- Cd₂Rb₃CsGe₂ in No. 6: r²SCAN hole mass (at 11° from [10−1]) 1.1 m_e, hole mass (along b) 2.2 m_e, hole mass (at 12° from [101]) 3.9 m_e
- C₂₀H₁₀ClFN₂O in No. 2: HSE calculated band gap 2.15 eV
- WTi₂CaO₈ in No. 12: r²SCAN hole mass (along b) 1.8 m_e, hole mass (at 14° from the normal to the bc plane) 2.2 m_e, hole mass (at 14° from c) 2.8 m_e
- Ru₂Nb₅Ta in No. 139: r²SCAN nearest neighbours (Nb–Nb) 2.79 Å, nearest neighbours (Nb–Ru) 2.79 Å, nearest neighbours (Ta–Nb) 2.79 Å
- ZnTiF6·6H2O in R-3: r2SCAN+rVV10 shifted to the HSE06 gap refractive index at long wavelengths 1.46, electronic permittivity 2.12, refractive index at 589 nm 1.47, birefringence at long wavelengths 0.013, birefringence at 589 nm 0.013, Abbe number 62
- Ir₄YLaSi₄ in No. 123: r²SCAN nearest neighbours (Ir–Si) 2.40 Å, nearest neighbours (Y–Si) 3.14 Å, nearest neighbours (La–Si) 3.19 Å
- Ac₄O₂S₃F₂ in No. 164: r²SCAN calculated band gap 3.31 eV
- V₂MgO₂F₆ in No. 1: r2SCAN+U bulk modulus 37 GPa
- AgPt₂Ti₂ in No. 127: r²SCAN colour CIELAB (L*) 78, colour CIELAB (a*) -2, colour CIELAB (b*) 9, colour CIELAB (C*) 9
- AuLaSe₂ in No. 57: r2SCAN+rVV10 energy above hull 52 meV/atom, cohesive energy 4.84 eV/atom, density 8.29 g/cm³, formation energy with spin-orbit coupling -1.474 eV/atom
- AlPt₂MgCa in No. 119: r²SCAN elastic constant (C11) 121 GPa, elastic constant (C12) 71.5 GPa, elastic constant (C13) 87.0 GPa, elastic constant (C33) 167 GPa, elastic constant (C44) 27.2 GPa, elastic constant (C66) 40.0 GPa
- copper metagermanate (CuGeO₃) in No. 148: r2SCAN shifted to the HSE06 gap refractive index at long wavelengths 1.64, electronic permittivity 2.69, refractive index at 589 nm 1.67, birefringence at long wavelengths 0.062, birefringence at 589 nm 0.072, Abbe number 26; vs experiment: CuGeO3 (Pmma): electronic permittivity = 3.5 (along x, axis labelled x in source)
- BiLaSb in No. 63: r2SCAN+rVV10 interband ε2 (3 eV) 16, interband ε2 (5 eV) 8.0
- IrNb₆Ta in No. 65: r²SCAN states at the Fermi level 0.79 per eV per atom
- CsAu2PSe4 in I222: HSE calculated band gap 2.00 eV
- ZnRuSc₂ in No. 123: r²SCAN mean Bader basin volume (Sc) 11.0 Å³, mean Bader basin volume (Ru) 24.9 Å³, mean Bader basin volume (Zn) 22.9 Å³